DFT results

Compound, Symmetry, System, Method, Work function [eV]
TiSnSe4, P2/m, "sheet, 1 layer", PBE+D3(BJ), 5.72